compound & symmetry & system & functional & remark & result \\
\hline
tetragonal BiMgK & P4/nmm & temperature: 300, mass of: K, mass: 85.0 & Boltzmann equation in r2SCAN, with K's mass set to 85 & - & mean lattice thermal conductivity at 300 K by the Boltzmann equation in r2SCAN, with one element's mass changed 2.86 W/(m K); lattice thermal conductivity in its best direction at 300 K by the Boltzmann equation in r2SCAN, with one element's mass changed 3.64 W/(m K); lattice thermal conductivity in its worst direction at 300 K by the Boltzmann equation in r2SCAN, with one element's mass changed 1.31 W/(m K); ratio of the best direction's lattice thermal conductivity to the worst's at 300 K by the Boltzmann equation in r2SCAN, with one element's mass changed 2.78; mean lattice thermal conductivity with one isotope of each element at 300 K by the Boltzmann equation in r2SCAN, with one element's mass changed 2.93 W/(m K); mean width of the phonons, as a share of their frequency, at 300 K by the Boltzmann equation in r2SCAN, with one element's mass changed 1.25 % \\
lanthanum stannate pyrochlore & - & temperature: 300, grain: 20, mass of: O, mass: 4.0 & Boltzmann equation in r2SCAN, with O's mass set to 4 & - & mean lattice thermal conductivity at 300 K by the Boltzmann equation in r2SCAN, with one element's mass changed 12.03 W/(m K); lattice thermal conductivity in its best direction at 300 K by the Boltzmann equation in r2SCAN, with one element's mass changed 12.03 W/(m K); lattice thermal conductivity in its worst direction at 300 K by the Boltzmann equation in r2SCAN, with one element's mass changed 12.03 W/(m K); ratio of the best direction's lattice thermal conductivity to the worst's at 300 K by the Boltzmann equation in r2SCAN, with one element's mass changed 1.00; mean lattice thermal conductivity with one isotope of each element at 300 K by the Boltzmann equation in r2SCAN, with one element's mass changed 12.26 W/(m K); mean width of the phonons, as a share of their frequency, at 300 K by the Boltzmann equation in r2SCAN, with one element's mass changed 1.40 % \\
monoclinic TaScSr$_{2}$O$_{6}$ & P2$_{1}$/c & temperature: 300, mass of: Ta, mass: 92.9 & Boltzmann equation in r2SCAN, with Ta's mass set to 92.9 & - & mean lattice thermal conductivity at 300 K by the Boltzmann equation in r2SCAN, with one element's mass changed 3.33 W/(m K); lattice thermal conductivity in its best direction at 300 K by the Boltzmann equation in r2SCAN, with one element's mass changed 3.50 W/(m K); lattice thermal conductivity in its worst direction at 300 K by the Boltzmann equation in r2SCAN, with one element's mass changed 3.16 W/(m K); ratio of the best direction's lattice thermal conductivity to the worst's at 300 K by the Boltzmann equation in r2SCAN, with one element's mass changed 1.11; mean lattice thermal conductivity with one isotope of each element at 300 K by the Boltzmann equation in r2SCAN, with one element's mass changed 3.33 W/(m K); mean width of the phonons, as a share of their frequency, at 300 K by the Boltzmann equation in r2SCAN, with one element's mass changed 3.00 % \\
trigonal InSiSe$_{3}$ & P$\bar{3}$1m & temperature: 300, mass of: Se, mass: 32.1 & Boltzmann equation in r2SCAN+rVV10, with Se's mass set to 32.1 & - & mean lattice thermal conductivity at 300 K by the Boltzmann equation in r2SCAN, with one element's mass changed 3.99 W/(m K); lattice thermal conductivity in its best direction at 300 K by the Boltzmann equation in r2SCAN, with one element's mass changed 4.90 W/(m K); lattice thermal conductivity in its worst direction at 300 K by the Boltzmann equation in r2SCAN, with one element's mass changed 2.16 W/(m K); ratio of the best direction's lattice thermal conductivity to the worst's at 300 K by the Boltzmann equation in r2SCAN, with one element's mass changed 2.27; mean lattice thermal conductivity with one isotope of each element at 300 K by the Boltzmann equation in r2SCAN, with one element's mass changed 4.02 W/(m K); mean width of the phonons, as a share of their frequency, at 300 K by the Boltzmann equation in r2SCAN, with one element's mass changed 2.00 % \\
tetragonal BeZn$_{3}$S$_{4}$ & I$\bar{4}$2m & temperature: 300, grain: 20, mass of: Be, mass: 65.4 & Boltzmann equation in r2SCAN, with Be's mass set to 65.4 & - & mean lattice thermal conductivity at 300 K by the Boltzmann equation in r2SCAN, with one element's mass changed 27.28 W/(m K); lattice thermal conductivity in its best direction at 300 K by the Boltzmann equation in r2SCAN, with one element's mass changed 27.87 W/(m K); lattice thermal conductivity in its worst direction at 300 K by the Boltzmann equation in r2SCAN, with one element's mass changed 26.99 W/(m K); ratio of the best direction's lattice thermal conductivity to the worst's at 300 K by the Boltzmann equation in r2SCAN, with one element's mass changed 1.03; mean lattice thermal conductivity with one isotope of each element at 300 K by the Boltzmann equation in r2SCAN, with one element's mass changed 28.86 W/(m K); mean width of the phonons, as a share of their frequency, at 300 K by the Boltzmann equation in r2SCAN, with one element's mass changed 1.59 % \\
Zn3MoN4 & Pmn21 & temperature: 300, grain: 20, mass of: Zn, mass: 24.3 & Boltzmann equation in r2SCAN, with Zn's mass set to 24.3 & - & mean lattice thermal conductivity at 300 K by the Boltzmann equation in r2SCAN, with one element's mass changed 45.12 W/(m K); lattice thermal conductivity in its best direction at 300 K by the Boltzmann equation in r2SCAN, with one element's mass changed 47.99 W/(m K); lattice thermal conductivity in its worst direction at 300 K by the Boltzmann equation in r2SCAN, with one element's mass changed 40.78 W/(m K); ratio of the best direction's lattice thermal conductivity to the worst's at 300 K by the Boltzmann equation in r2SCAN, with one element's mass changed 1.18; mean lattice thermal conductivity with one isotope of each element at 300 K by the Boltzmann equation in r2SCAN, with one element's mass changed 48.15 W/(m K); mean width of the phonons, as a share of their frequency, at 300 K by the Boltzmann equation in r2SCAN, with one element's mass changed 1.00 % \\
Li3AlH6 & R-3 & temperature: 300, mass of: H, mass: 16.0 & Boltzmann equation in r2SCAN, with H's mass set to 16 & - & mean lattice thermal conductivity at 300 K by the Boltzmann equation in r2SCAN, with one element's mass changed 3.23 W/(m K); lattice thermal conductivity in its best direction at 300 K by the Boltzmann equation in r2SCAN, with one element's mass changed 3.38 W/(m K); lattice thermal conductivity in its worst direction at 300 K by the Boltzmann equation in r2SCAN, with one element's mass changed 3.15 W/(m K); ratio of the best direction's lattice thermal conductivity to the worst's at 300 K by the Boltzmann equation in r2SCAN, with one element's mass changed 1.07; mean lattice thermal conductivity with one isotope of each element at 300 K by the Boltzmann equation in r2SCAN, with one element's mass changed 3.23 W/(m K); mean width of the phonons, as a share of their frequency, at 300 K by the Boltzmann equation in r2SCAN, with one element's mass changed 5.70 % \\
monoclinic In$_{2}$Ag$_{2}$TeS$_{3}$ & C2 & temperature: 300, mass of: In, mass: 69.7 & Boltzmann equation in r2SCAN, with In's mass set to 69.7 & - & mean lattice thermal conductivity at 300 K by the Boltzmann equation in r2SCAN, with one element's mass changed 0.76 W/(m K); lattice thermal conductivity in its best direction at 300 K by the Boltzmann equation in r2SCAN, with one element's mass changed 0.90 W/(m K); lattice thermal conductivity in its worst direction at 300 K by the Boltzmann equation in r2SCAN, with one element's mass changed 0.66 W/(m K); ratio of the best direction's lattice thermal conductivity to the worst's at 300 K by the Boltzmann equation in r2SCAN, with one element's mass changed 1.37; mean lattice thermal conductivity with one isotope of each element at 300 K by the Boltzmann equation in r2SCAN, with one element's mass changed 0.76 W/(m K); mean width of the phonons, as a share of their frequency, at 300 K by the Boltzmann equation in r2SCAN, with one element's mass changed 4.26 % \\
monoclinic ordered In$_{0.25}$Al$_{0.75}$N & Cm & temperature: 300, mass of: In, mass: 27.0 & Boltzmann equation in r2SCAN, with In's mass set to 27 & - & mean lattice thermal conductivity at 300 K by the Boltzmann equation in r2SCAN, with one element's mass changed 118.46 W/(m K); lattice thermal conductivity in its best direction at 300 K by the Boltzmann equation in r2SCAN, with one element's mass changed 144.79 W/(m K); lattice thermal conductivity in its worst direction at 300 K by the Boltzmann equation in r2SCAN, with one element's mass changed 99.86 W/(m K); ratio of the best direction's lattice thermal conductivity to the worst's at 300 K by the Boltzmann equation in r2SCAN, with one element's mass changed 1.45; mean lattice thermal conductivity with one isotope of each element at 300 K by the Boltzmann equation in r2SCAN, with one element's mass changed 118.62 W/(m K); mean width of the phonons, as a share of their frequency, at 300 K by the Boltzmann equation in r2SCAN, with one element's mass changed 0.27 % \\
CdAsP & C2 & temperature: 300, mass of: P, mass: 121.8 & Boltzmann equation in r2SCAN+rVV10, with P's mass set to 121.8 & - & mean lattice thermal conductivity at 300 K by the Boltzmann equation in r2SCAN, with one element's mass changed 3.97 W/(m K); lattice thermal conductivity in its best direction at 300 K by the Boltzmann equation in r2SCAN, with one element's mass changed 5.82 W/(m K); lattice thermal conductivity in its worst direction at 300 K by the Boltzmann equation in r2SCAN, with one element's mass changed 3.04 W/(m K); ratio of the best direction's lattice thermal conductivity to the worst's at 300 K by the Boltzmann equation in r2SCAN, with one element's mass changed 1.92; mean lattice thermal conductivity with one isotope of each element at 300 K by the Boltzmann equation in r2SCAN, with one element's mass changed 4.00 W/(m K); mean width of the phonons, as a share of their frequency, at 300 K by the Boltzmann equation in r2SCAN, with one element's mass changed 1.70 % \\
zinc-blende ZnTe & - & temperature: 300, grain: 20, mass of: Zn, mass: 24.3 & Boltzmann equation in r2SCAN+rVV10, with Zn's mass set to 24.3 & - & mean lattice thermal conductivity at 300 K by the Boltzmann equation in r2SCAN, with one element's mass changed 26.25 W/(m K); lattice thermal conductivity in its best direction at 300 K by the Boltzmann equation in r2SCAN, with one element's mass changed 26.25 W/(m K); lattice thermal conductivity in its worst direction at 300 K by the Boltzmann equation in r2SCAN, with one element's mass changed 26.25 W/(m K); ratio of the best direction's lattice thermal conductivity to the worst's at 300 K by the Boltzmann equation in r2SCAN, with one element's mass changed 1.00; mean lattice thermal conductivity with one isotope of each element at 300 K by the Boltzmann equation in r2SCAN, with one element's mass changed 28.85 W/(m K); mean width of the phonons, as a share of their frequency, at 300 K by the Boltzmann equation in r2SCAN, with one element's mass changed 0.60 % \\
monoclinic Zn$_{3}$TeS$_{2}$ & Cc & temperature: 300, mass of: Te, mass: 32.1 & Boltzmann equation in r2SCAN, with Te's mass set to 32.1 & - & mean lattice thermal conductivity at 300 K by the Boltzmann equation in r2SCAN, with one element's mass changed 18.63 W/(m K); lattice thermal conductivity in its best direction at 300 K by the Boltzmann equation in r2SCAN, with one element's mass changed 20.02 W/(m K); lattice thermal conductivity in its worst direction at 300 K by the Boltzmann equation in r2SCAN, with one element's mass changed 17.71 W/(m K); ratio of the best direction's lattice thermal conductivity to the worst's at 300 K by the Boltzmann equation in r2SCAN, with one element's mass changed 1.13; mean lattice thermal conductivity with one isotope of each element at 300 K by the Boltzmann equation in r2SCAN, with one element's mass changed 19.65 W/(m K); mean width of the phonons, as a share of their frequency, at 300 K by the Boltzmann equation in r2SCAN, with one element's mass changed 1.97 % \\
RuAsTe & P21/c & temperature: 300, mass of: Te, mass: 74.9 & Boltzmann equation in r2SCAN, with Te's mass set to 74.9 & - & mean lattice thermal conductivity at 300 K by the Boltzmann equation in r2SCAN, with one element's mass changed 27.02 W/(m K); lattice thermal conductivity in its best direction at 300 K by the Boltzmann equation in r2SCAN, with one element's mass changed 29.43 W/(m K); lattice thermal conductivity in its worst direction at 300 K by the Boltzmann equation in r2SCAN, with one element's mass changed 24.47 W/(m K); ratio of the best direction's lattice thermal conductivity to the worst's at 300 K by the Boltzmann equation in r2SCAN, with one element's mass changed 1.20; mean lattice thermal conductivity with one isotope of each element at 300 K by the Boltzmann equation in r2SCAN, with one element's mass changed 29.77 W/(m K); mean width of the phonons, as a share of their frequency, at 300 K by the Boltzmann equation in r2SCAN, with one element's mass changed 0.17 % \\
orthorhombic HgMg$_{2}$Te$_{3}$ & Imm2 & temperature: 300, mass of: Hg, mass: 24.3 & Boltzmann equation in r2SCAN+rVV10, with Hg's mass set to 24.3 & - & mean lattice thermal conductivity at 300 K by the Boltzmann equation in r2SCAN, with one element's mass changed 3.93 W/(m K); lattice thermal conductivity in its best direction at 300 K by the Boltzmann equation in r2SCAN, with one element's mass changed 4.39 W/(m K); lattice thermal conductivity in its worst direction at 300 K by the Boltzmann equation in r2SCAN, with one element's mass changed 3.54 W/(m K); ratio of the best direction's lattice thermal conductivity to the worst's at 300 K by the Boltzmann equation in r2SCAN, with one element's mass changed 1.24; mean lattice thermal conductivity with one isotope of each element at 300 K by the Boltzmann equation in r2SCAN, with one element's mass changed 3.99 W/(m K); mean width of the phonons, as a share of their frequency, at 300 K by the Boltzmann equation in r2SCAN, with one element's mass changed 3.04 % \\
Al2GeTe & I-42d & temperature: 300, mass of: Al, mass: 69.7 & Boltzmann equation in r2SCAN+rVV10, with Al's mass set to 69.7 & - & mean lattice thermal conductivity at 300 K by the Boltzmann equation in r2SCAN, with one element's mass changed 13.86 W/(m K); lattice thermal conductivity in its best direction at 300 K by the Boltzmann equation in r2SCAN, with one element's mass changed 14.06 W/(m K); lattice thermal conductivity in its worst direction at 300 K by the Boltzmann equation in r2SCAN, with one element's mass changed 13.45 W/(m K); ratio of the best direction's lattice thermal conductivity to the worst's at 300 K by the Boltzmann equation in r2SCAN, with one element's mass changed 1.05; mean lattice thermal conductivity with one isotope of each element at 300 K by the Boltzmann equation in r2SCAN, with one element's mass changed 14.23 W/(m K); mean width of the phonons, as a share of their frequency, at 300 K by the Boltzmann equation in r2SCAN, with one element's mass changed 0.79 % \\
Sr2P2Se6 & P21/c & temperature: 300, mass of: Sr, mass: 118.7 & Boltzmann equation in r2SCAN+rVV10, with Sr's mass set to 118.7 & - & mean lattice thermal conductivity at 300 K by the Boltzmann equation in r2SCAN, with one element's mass changed 1.24 W/(m K); lattice thermal conductivity in its best direction at 300 K by the Boltzmann equation in r2SCAN, with one element's mass changed 1.46 W/(m K); lattice thermal conductivity in its worst direction at 300 K by the Boltzmann equation in r2SCAN, with one element's mass changed 1.12 W/(m K); ratio of the best direction's lattice thermal conductivity to the worst's at 300 K by the Boltzmann equation in r2SCAN, with one element's mass changed 1.30; mean lattice thermal conductivity with one isotope of each element at 300 K by the Boltzmann equation in r2SCAN, with one element's mass changed 1.24 W/(m K); mean width of the phonons, as a share of their frequency, at 300 K by the Boltzmann equation in r2SCAN, with one element's mass changed 1.88 % \\
orthorhombic CdCu$_{2}$SiTe$_{2}$Se$_{2}$ & Fmm2 & temperature: 300, mass of: Cd, mass: 200.6 & Boltzmann equation in r2SCAN+rVV10, with Cd's mass set to 200.6 & - & mean lattice thermal conductivity at 300 K by the Boltzmann equation in r2SCAN, with one element's mass changed 2.66 W/(m K); lattice thermal conductivity in its best direction at 300 K by the Boltzmann equation in r2SCAN, with one element's mass changed 2.89 W/(m K); lattice thermal conductivity in its worst direction at 300 K by the Boltzmann equation in r2SCAN, with one element's mass changed 2.24 W/(m K); ratio of the best direction's lattice thermal conductivity to the worst's at 300 K by the Boltzmann equation in r2SCAN, with one element's mass changed 1.29; mean lattice thermal conductivity with one isotope of each element at 300 K by the Boltzmann equation in r2SCAN, with one element's mass changed 2.68 W/(m K); mean width of the phonons, as a share of their frequency, at 300 K by the Boltzmann equation in r2SCAN, with one element's mass changed 2.90 % \\
rhombohedral ordered MgTe$_{0.5}$Se$_{0.5}$ & R3m & temperature: 300, mass of: Mg, mass: 112.4 & Boltzmann equation in r2SCAN+rVV10, with Mg's mass set to 112.4 & - & mean lattice thermal conductivity at 300 K by the Boltzmann equation in r2SCAN, with one element's mass changed 7.22 W/(m K); lattice thermal conductivity in its best direction at 300 K by the Boltzmann equation in r2SCAN, with one element's mass changed 7.49 W/(m K); lattice thermal conductivity in its worst direction at 300 K by the Boltzmann equation in r2SCAN, with one element's mass changed 6.67 W/(m K); ratio of the best direction's lattice thermal conductivity to the worst's at 300 K by the Boltzmann equation in r2SCAN, with one element's mass changed 1.12; mean lattice thermal conductivity with one isotope of each element at 300 K by the Boltzmann equation in r2SCAN, with one element's mass changed 7.53 W/(m K); mean width of the phonons, as a share of their frequency, at 300 K by the Boltzmann equation in r2SCAN, with one element's mass changed 1.28 % \\
tetragonal AlGaHgSe$_{4}$ & I$\bar{4}$ & temperature: 300, mass of: Hg, mass: 112.4 & Boltzmann equation in r2SCAN+rVV10, with Hg's mass set to 112.4 & - & mean lattice thermal conductivity at 300 K by the Boltzmann equation in r2SCAN, with one element's mass changed 2.81 W/(m K); lattice thermal conductivity in its best direction at 300 K by the Boltzmann equation in r2SCAN, with one element's mass changed 2.85 W/(m K); lattice thermal conductivity in its worst direction at 300 K by the Boltzmann equation in r2SCAN, with one element's mass changed 2.73 W/(m K); ratio of the best direction's lattice thermal conductivity to the worst's at 300 K by the Boltzmann equation in r2SCAN, with one element's mass changed 1.04; mean lattice thermal conductivity with one isotope of each element at 300 K by the Boltzmann equation in r2SCAN, with one element's mass changed 2.84 W/(m K); mean width of the phonons, as a share of their frequency, at 300 K by the Boltzmann equation in r2SCAN, with one element's mass changed 1.60 % \\
monoclinic GeSeS & P2$_{1}$/c & temperature: 300, mass of: Se, mass: 127.6 & Boltzmann equation in r2SCAN+D4, with Se's mass set to 127.6 & - & mean lattice thermal conductivity at 300 K by the Boltzmann equation in r2SCAN, with one element's mass changed 2.17 W/(m K); lattice thermal conductivity in its best direction at 300 K by the Boltzmann equation in r2SCAN, with one element's mass changed 3.63 W/(m K); lattice thermal conductivity in its worst direction at 300 K by the Boltzmann equation in r2SCAN, with one element's mass changed 0.85 W/(m K); ratio of the best direction's lattice thermal conductivity to the worst's at 300 K by the Boltzmann equation in r2SCAN, with one element's mass changed 4.29; mean lattice thermal conductivity with one isotope of each element at 300 K by the Boltzmann equation in r2SCAN, with one element's mass changed 2.26 W/(m K); mean width of the phonons, as a share of their frequency, at 300 K by the Boltzmann equation in r2SCAN, with one element's mass changed 0.90 % \\
monoclinic Mg$_{3}$Se$_{2}$S & Cc & temperature: 300, mass of: Mg, mass: 60.0 & Boltzmann equation in r2SCAN, with Mg's mass set to 60 & - & mean lattice thermal conductivity at 300 K by the Boltzmann equation in r2SCAN, with one element's mass changed 11.08 W/(m K); lattice thermal conductivity in its best direction at 300 K by the Boltzmann equation in r2SCAN, with one element's mass changed 12.01 W/(m K); lattice thermal conductivity in its worst direction at 300 K by the Boltzmann equation in r2SCAN, with one element's mass changed 10.32 W/(m K); ratio of the best direction's lattice thermal conductivity to the worst's at 300 K by the Boltzmann equation in r2SCAN, with one element's mass changed 1.16; mean lattice thermal conductivity with one isotope of each element at 300 K by the Boltzmann equation in r2SCAN, with one element's mass changed 11.57 W/(m K); mean width of the phonons, as a share of their frequency, at 300 K by the Boltzmann equation in r2SCAN, with one element's mass changed 0.93 % \\
chalcopyrite copper aluminum disulfide & - & temperature: 300, mass of: Al, mass: 69.7 & Boltzmann equation in r2SCAN+rVV10, with Al's mass set to 69.7 & - & mean lattice thermal conductivity at 300 K by the Boltzmann equation in r2SCAN, with one element's mass changed 10.79 W/(m K); lattice thermal conductivity in its best direction at 300 K by the Boltzmann equation in r2SCAN, with one element's mass changed 11.22 W/(m K); lattice thermal conductivity in its worst direction at 300 K by the Boltzmann equation in r2SCAN, with one element's mass changed 10.57 W/(m K); ratio of the best direction's lattice thermal conductivity to the worst's at 300 K by the Boltzmann equation in r2SCAN, with one element's mass changed 1.06; mean lattice thermal conductivity with one isotope of each element at 300 K by the Boltzmann equation in r2SCAN, with one element's mass changed 10.85 W/(m K); mean width of the phonons, as a share of their frequency, at 300 K by the Boltzmann equation in r2SCAN, with one element's mass changed 2.75 % \\
tetragonal AlHg$_{2}$CuTe$_{4}$ & I$\bar{4}$ & temperature: 300, mass of: Hg, mass: 112.4 & Boltzmann equation in r2SCAN+rVV10, with Hg's mass set to 112.4 & - & mean lattice thermal conductivity at 300 K by the Boltzmann equation in r2SCAN, with one element's mass changed 1.56 W/(m K); lattice thermal conductivity in its best direction at 300 K by the Boltzmann equation in r2SCAN, with one element's mass changed 1.58 W/(m K); lattice thermal conductivity in its worst direction at 300 K by the Boltzmann equation in r2SCAN, with one element's mass changed 1.55 W/(m K); ratio of the best direction's lattice thermal conductivity to the worst's at 300 K by the Boltzmann equation in r2SCAN, with one element's mass changed 1.02; mean lattice thermal conductivity with one isotope of each element at 300 K by the Boltzmann equation in r2SCAN, with one element's mass changed 1.57 W/(m K); mean width of the phonons, as a share of their frequency, at 300 K by the Boltzmann equation in r2SCAN, with one element's mass changed 3.70 % \\
orthorhombic CdGeAsP & I2$_{1}$2$_{1}$2$_{1}$ & temperature: 300, mass of: P, mass: 74.9 & Boltzmann equation in r2SCAN, with P's mass set to 74.9 & - & mean lattice thermal conductivity at 300 K by the Boltzmann equation in r2SCAN, with one element's mass changed 8.26 W/(m K); lattice thermal conductivity in its best direction at 300 K by the Boltzmann equation in r2SCAN, with one element's mass changed 8.35 W/(m K); lattice thermal conductivity in its worst direction at 300 K by the Boltzmann equation in r2SCAN, with one element's mass changed 8.14 W/(m K); ratio of the best direction's lattice thermal conductivity to the worst's at 300 K by the Boltzmann equation in r2SCAN, with one element's mass changed 1.03; mean lattice thermal conductivity with one isotope of each element at 300 K by the Boltzmann equation in r2SCAN, with one element's mass changed 8.36 W/(m K); mean width of the phonons, as a share of their frequency, at 300 K by the Boltzmann equation in r2SCAN, with one element's mass changed 1.13 % \\
SrGeO3 & P-1 & temperature: 300, mass of: Ge, mass: 28.1 & Boltzmann equation in r2SCAN, with Ge's mass set to 28.1 & - & mean lattice thermal conductivity at 300 K by the Boltzmann equation in r2SCAN, with one element's mass changed 2.17 W/(m K); lattice thermal conductivity in its best direction at 300 K by the Boltzmann equation in r2SCAN, with one element's mass changed 2.61 W/(m K); lattice thermal conductivity in its worst direction at 300 K by the Boltzmann equation in r2SCAN, with one element's mass changed 1.68 W/(m K); ratio of the best direction's lattice thermal conductivity to the worst's at 300 K by the Boltzmann equation in r2SCAN, with one element's mass changed 1.55; mean lattice thermal conductivity with one isotope of each element at 300 K by the Boltzmann equation in r2SCAN, with one element's mass changed 2.18 W/(m K); mean width of the phonons, as a share of their frequency, at 300 K by the Boltzmann equation in r2SCAN, with one element's mass changed 2.52 % \\
orthorhombic MgK$_{2}$Te$_{2}$ & Ibam & temperature: 300, mass of: K, mass: 234.0 & Boltzmann equation in r2SCAN+rVV10, with K's mass set to 234 & - & mean lattice thermal conductivity at 300 K by the Boltzmann equation in r2SCAN, with one element's mass changed 0.59 W/(m K); lattice thermal conductivity in its best direction at 300 K by the Boltzmann equation in r2SCAN, with one element's mass changed 0.88 W/(m K); lattice thermal conductivity in its worst direction at 300 K by the Boltzmann equation in r2SCAN, with one element's mass changed 0.40 W/(m K); ratio of the best direction's lattice thermal conductivity to the worst's at 300 K by the Boltzmann equation in r2SCAN, with one element's mass changed 2.21; mean lattice thermal conductivity with one isotope of each element at 300 K by the Boltzmann equation in r2SCAN, with one element's mass changed 0.60 W/(m K); mean width of the phonons, as a share of their frequency, at 300 K by the Boltzmann equation in r2SCAN, with one element's mass changed 4.41 % \\
orthorhombic TaZn$_{2}$N$_{3}$ & Cmc2$_{1}$ & temperature: 300, mass of: Zn, mass: 24.3 & Boltzmann equation in r2SCAN, with Zn's mass set to 24.3 & - & mean lattice thermal conductivity at 300 K by the Boltzmann equation in r2SCAN, with one element's mass changed 25.79 W/(m K); lattice thermal conductivity in its best direction at 300 K by the Boltzmann equation in r2SCAN, with one element's mass changed 27.58 W/(m K); lattice thermal conductivity in its worst direction at 300 K by the Boltzmann equation in r2SCAN, with one element's mass changed 24.54 W/(m K); ratio of the best direction's lattice thermal conductivity to the worst's at 300 K by the Boltzmann equation in r2SCAN, with one element's mass changed 1.12; mean lattice thermal conductivity with one isotope of each element at 300 K by the Boltzmann equation in r2SCAN, with one element's mass changed 25.97 W/(m K); mean width of the phonons, as a share of their frequency, at 300 K by the Boltzmann equation in r2SCAN, with one element's mass changed 1.10 % \\
Mg2GaAsN4 & Pmn21 & temperature: 300, mass of: Ga, mass: 114.8 & Boltzmann equation in r2SCAN, with Ga's mass set to 114.8 & - & mean lattice thermal conductivity at 300 K by the Boltzmann equation in r2SCAN, with one element's mass changed 49.05 W/(m K); lattice thermal conductivity in its best direction at 300 K by the Boltzmann equation in r2SCAN, with one element's mass changed 54.66 W/(m K); lattice thermal conductivity in its worst direction at 300 K by the Boltzmann equation in r2SCAN, with one element's mass changed 38.03 W/(m K); ratio of the best direction's lattice thermal conductivity to the worst's at 300 K by the Boltzmann equation in r2SCAN, with one element's mass changed 1.44; mean lattice thermal conductivity with one isotope of each element at 300 K by the Boltzmann equation in r2SCAN, with one element's mass changed 51.29 W/(m K); mean width of the phonons, as a share of their frequency, at 300 K by the Boltzmann equation in r2SCAN, with one element's mass changed 0.53 % \\
cubic Al$_{5}$Bi$_{3}$O$_{12}$ & Ia$\bar{3}$d & temperature: 300, mass of: Bi, mass: 138.9 & Boltzmann equation in r2SCAN, with Bi's mass set to 138.9 & - & mean lattice thermal conductivity at 300 K by the Boltzmann equation in r2SCAN, with one element's mass changed 2.46 W/(m K); lattice thermal conductivity in its best direction at 300 K by the Boltzmann equation in r2SCAN, with one element's mass changed 2.46 W/(m K); lattice thermal conductivity in its worst direction at 300 K by the Boltzmann equation in r2SCAN, with one element's mass changed 2.46 W/(m K); ratio of the best direction's lattice thermal conductivity to the worst's at 300 K by the Boltzmann equation in r2SCAN, with one element's mass changed 1.00; mean lattice thermal conductivity with one isotope of each element at 300 K by the Boltzmann equation in r2SCAN, with one element's mass changed 2.47 W/(m K); mean width of the phonons, as a share of their frequency, at 300 K by the Boltzmann equation in r2SCAN, with one element's mass changed 3.45 % \\
orthorhombic RuSi$_{2}$ & Cmce & temperature: 300, mass of: Ru, mass: 90.0 & Boltzmann equation in r2SCAN, with Ru's mass set to 90 & - & mean lattice thermal conductivity at 300 K by the Boltzmann equation in r2SCAN, with one element's mass changed 21.01 W/(m K); lattice thermal conductivity in its best direction at 300 K by the Boltzmann equation in r2SCAN, with one element's mass changed 22.26 W/(m K); lattice thermal conductivity in its worst direction at 300 K by the Boltzmann equation in r2SCAN, with one element's mass changed 20.06 W/(m K); ratio of the best direction's lattice thermal conductivity to the worst's at 300 K by the Boltzmann equation in r2SCAN, with one element's mass changed 1.11; mean lattice thermal conductivity with one isotope of each element at 300 K by the Boltzmann equation in r2SCAN, with one element's mass changed 22.20 W/(m K); mean width of the phonons, as a share of their frequency, at 300 K by the Boltzmann equation in r2SCAN, with one element's mass changed 0.36 % \\
NaGd4S5 & I4/m & temperature: 300, mass of: S, mass: 128.0 & Boltzmann equation in r2SCAN, with S's mass set to 128 & without scattering by electrons or spins; metallic, and in good metals electrons carry most of the heat; the lattice part leaves out scattering by electrons, so may be too high & mean lattice thermal conductivity at 300 K by the Boltzmann equation in r2SCAN, with one element's mass changed 13.67 W/(m K); lattice thermal conductivity in its best direction at 300 K by the Boltzmann equation in r2SCAN, with one element's mass changed 17.43 W/(m K); lattice thermal conductivity in its worst direction at 300 K by the Boltzmann equation in r2SCAN, with one element's mass changed 11.79 W/(m K); ratio of the best direction's lattice thermal conductivity to the worst's at 300 K by the Boltzmann equation in r2SCAN, with one element's mass changed 1.48; mean lattice thermal conductivity with one isotope of each element at 300 K by the Boltzmann equation in r2SCAN, with one element's mass changed 14.03 W/(m K); lattice thermal conductivity along a at 300 K by the Boltzmann equation in r2SCAN, with one element's mass changed 11.79 W/(m K) \\
cubic ordered Ga$_{0.75}$Al$_{0.25}$Sb & P$\bar{4}$3m & temperature: 300, mass of: Al, mass: 69.7 & Boltzmann equation in r2SCAN, with Al's mass set to 69.7 & - & mean lattice thermal conductivity at 300 K by the Boltzmann equation in r2SCAN, with one element's mass changed 38.43 W/(m K); lattice thermal conductivity in its best direction at 300 K by the Boltzmann equation in r2SCAN, with one element's mass changed 38.43 W/(m K); lattice thermal conductivity in its worst direction at 300 K by the Boltzmann equation in r2SCAN, with one element's mass changed 38.43 W/(m K); ratio of the best direction's lattice thermal conductivity to the worst's at 300 K by the Boltzmann equation in r2SCAN, with one element's mass changed 1.00; mean lattice thermal conductivity with one isotope of each element at 300 K by the Boltzmann equation in r2SCAN, with one element's mass changed 39.18 W/(m K); mean width of the phonons, as a share of their frequency, at 300 K by the Boltzmann equation in r2SCAN, with one element's mass changed 0.49 % \\